Formula & Case & Functional & Deformation energy of the surface [eV] & Deformation energy of the adsorbate [eV] & Interaction energy of the deformed adsorbate and surface [eV] & Nonlocal dispersion term of the adsorption energy [eV] \\
\hline
C2H6 adsorption on fluorinated rutile-phase SnO2(110) (4.7 F_t and 4.7 F_br per nm²) & coverage 0.78 per nm², intact & r²SCAN+rVV10 & 0.00 & 0.00 & -0.24 & -0.16 \\